gas-phase dissociative ionization e⁻ + AuMe3(PMe3) → AuMe2(PMe3) + CH3⁺ + 2 e⁻ by PBE0-D3(BJ)//ωB97X-D3(BJ) (remark: not checked against measurements) → thermodynamic threshold energy at 0 K 12.40 eV
S adatom defect on a suspended 1T-PtS2 monolayer by HSE06 (remark: such values missed their lab check) → donor level (+1/0) above Ev -0.01 eV, donor level (+1/0) below Ec 2.70 eV, absolute (+1/0) transition level (vacuum level = 0) -7.03 eV